Relaxed structures from a DFT study of these cases:
- bulk wurtzite Al0.86Sc0.14N; ordered alloy with zigzag chains of the rarer cation, stress-free
- bulk tetragonal MoSi2; stress-free
- a shorted capacitor of wurtzite Al0.86Sc0.14N (0001) between MoSi2(110) electrodes; 8 cation planes thick, ordered alloy with zigzag chains of the rarer cation, tetragonal MoSi2 strained to fit the film, abrupt single-domain model

They can include metastable forms, forms that only their symmetry keeps from distorting, and reference structures, such as a clean host or a free molecule. Many lattices were held, and may come from another functional. Learned potentials proposed many of the starting structures, and made any amorphous part.

A periodic stack of film and electrode (48 Al, 15 Mo, 56 N, 8 Sc and 30 Si atoms), relaxed in r2SCAN+rVV10 with its third lattice vector free:
157
Lattice="8.3742 0 0 -4.2013 7.2682 0 2.3927 1.8329 31.1035" pbc="T T T"
Al 4.826 4.045 0.048
Al 1.692 5.121 0.002
N 2.444 2.332 1.815
N -0.606 3.089 1.837
N -1.083 6.123 1.799
N 5.331 1.058 1.862
N 4.822 4.157 1.913
N 1.74 5.17 1.876
N 3.984 7.214 1.898
Sc 1.815 0.385 2.247
Al 7.102 1.402 2.43
Al -1.767 4.495 2.432
Al 3.525 5.46 2.429
Al 0.618 6.572 2.435
Al 4.199 2.471 2.471
Al 1.148 3.499 2.469
N 7.046 1.508 4.31
N 4.177 2.432 4.348
N -1.8 4.534 4.331
N 3.515 5.371 4.314
N 0.631 6.574 4.333
N 1.922 0.385 4.429
N 1.13 3.447 4.351
Al 5.325 1.053 4.919
Al 2.405 2.145 4.923
Al -0.65 3.145 4.926
Al 4.794 4.132 4.909
Al 1.754 5.15 4.924
Al -1.143 6.218 4.91
Sc 4.116 7.258 4.878
N 5.323 1.052 6.82
N 2.431 2.255 6.804
N -0.619 3.091 6.821
N 4.818 4.176 6.812
N 1.774 5.184 6.816
N -1.085 6.116 6.797
N 4.029 7.243 7.008
Al 7.083 1.423 7.428
Al 4.198 2.478 7.402
Al 1.155 3.495 7.401
Al 6.596 4.481 7.403
Al 3.54 5.458 7.42
Al 0.635 6.565 7.403
Sc -2.344 7.634 7.383
N 7.026 1.519 9.306
N 4.175 2.439 9.296
N 1.128 3.449 9.301
N 6.564 4.533 9.303
N 3.514 5.352 9.301
N 0.634 6.569 9.306
N -2.272 7.652 9.504
Sc 4.093 7.255 9.843
Al 5.307 1.059 9.897
Al 2.411 2.174 9.907
Al -0.646 3.15 9.9
Al 4.796 4.12 9.898
Al 1.75 5.14 9.902
Al -1.13 6.196 9.908
N 5.304 1.056 11.8
N 2.435 2.279 11.783
N 7.765 3.094 11.8
N 4.822 4.165 11.8
N 1.771 5.177 11.796
N -1.075 6.098 11.781
N 4.023 7.241 11.971
Sc -2.334 7.64 12.308
Al 7.079 1.425 12.385
Al 4.185 2.48 12.41
Al 1.158 3.492 12.409
Al 6.6 4.476 12.392
Al 3.54 5.455 12.386
Al 0.636 6.561 12.381
N 7.022 1.523 14.255
N 4.151 2.439 14.316
N 1.131 3.434 14.329
N 6.563 4.536 14.289
N 3.516 5.354 14.259
N 0.64 6.565 14.274
N -2.237 7.662 14.434
Al 5.315 1.052 14.85
Sc 4.128 7.267 14.76
Al 7.705 3.14 14.886
Al 4.79 4.131 14.872
Al 1.759 5.151 14.871
Al -1.122 6.207 14.894
Al 2.395 2.142 14.958
N 5.313 1.06 16.739
N 7.723 3.053 16.789
N 4.795 4.172 16.765
N 1.782 5.188 16.76
N -1.038 6.085 16.76
N 4.055 7.236 16.832
N 2.392 2.234 16.966
Al 3.552 5.51 17.341
Al 7.09 1.329 17.363
Al 4.218 2.475 17.364
Al 1.089 3.541 17.364
Al 6.591 4.469 17.435
Al 0.665 6.591 17.412
Sc -2.343 7.506 17.5
Si 4.863 2.484 19.83
Si 7.551 2.495 19.828
Si 0.565 4.805 19.768
Si 3.432 4.96 19.818
Si -0.711 7.309 19.827
Mo 2.01 2.473 19.918
Si 4.741 7.235 19.883
Mo 2.029 7.316 20.012
Mo 6.229 4.882 20.068
Si 2.791 3.711 21.931
Si 1.25 6.024 21.946
Si 5.411 3.657 22.005
Mo 8.334 3.654 22
Mo 4.108 6.085 22.027
Si 7.007 6.112 22
Mo -0.086 8.526 21.969
Si 5.439 8.49 21.957
Si 2.801 8.557 21.993
Si 3.414 2.474 24.095
Si 0.594 7.28 24.08
Mo 6.195 7.301 24.14
Mo 6.243 2.512 24.156
Si 8.973 2.527 24.179
Si 7.621 4.827 24.182
Mo 2.008 4.865 24.152
Si 4.813 4.907 24.173
Si 3.46 7.236 24.159
Mo -0.064 8.53 26.146
Si 2.668 8.437 26.215
Si 2.657 3.612 26.301
Si 6.866 6.034 26.329
Si 1.429 6.178 26.264
Si 5.523 8.547 26.258
Si 5.515 3.728 26.367
Mo 4.111 6.035 26.354
Mo 8.288 3.683 26.503
Mo 3.977 8.489 28.241
Si -1.34 8.586 28.174
Si 1.385 8.575 28.223
Mo 0.084 6.287 28.296
Mo 4.066 3.491 28.389
Si 2.8 5.93 28.536
Si 1.34 3.658 28.61
Si 6.601 4.24 28.702
Si 5.78 6.714 28.775
N 3.426 5.317 30.293
N 9.442 3.39 30.385
N 6.645 4.179 30.512
N 0.502 6.388 30.546
N 3.119 8.395 30.484
N 5.836 6.935 30.552
N 4.299 2.305 30.747
Sc 6.5 9.017 30.818
Al 1.255 8.073 30.984
Al 7.765 2.825 31.082
Al 4.822 4.038 31.056
Al 1.686 5.026 31.055
